Cd2MgS3, (10-10) film, ~10 Å thick ({211} of the parent cubic lattice), outermost Cd replaced by Hg by N12-SX -> electron affinity χ 4.56 eV
Rb2PdH4 in P42/mnm, (100) surface, 14.5 Å film by r²SCAN+D3(BJ) -> electron affinity χ 1.41 eV
BiCuO3(001) surface in P2_1/c, film 8.4 angstroms in thickness by HISS -> electron affinity χ 4.42 eV
AgC2Li(11-20) surface in P-6m2, film 7.5 angstroms in thickness by DFT-HSE06 -> electron affinity χ 5.15 eV
CdCu2S2Se2Si(110) surface in Fmm2, film 11.1 angstroms in thickness by DFT-r2SCAN -> electron affinity χ 4.84 eV
MnN3SrZr, (110) film, ≈9-Å-thick layer with the outermost Sr substituted by Ca, indices in the ordered crystal's lattice basis by DFT-r2SCAN (remark: doubtful) -> electron affinity χ 3.04 eV
AuCs2CuI6(100) surface in I4/mmm, film 16.1 angstroms in thickness by HISS -> electron affinity χ 4.88 eV
BeSe4Zn3(100) surface in I-42m, film 13.8 angstroms in thickness by WC -> electron affinity χ 4.96 eV
ordered In0.5Ga0.5S in P6_3mc, sheet, 3L by rev-vdW-DF2 (remark: doubtful) -> electron affinity χ 5.48 eV
K2SCl4Br2 in I4/m, (101) surface, 5.7 Å film by DFT-PBEsol -> electron affinity χ 4.25 eV
B2C2Sr, (100) film, thickness ≈ 8 Å, indexed as {110} in the underlying tetragonal cell by DFT-r2SCAN -> electron affinity χ 3.22 eV
Cl2Cs(010) surface in C2/m, film 4.7 angstroms in thickness by HSE03 -> electron affinity χ 3.36 eV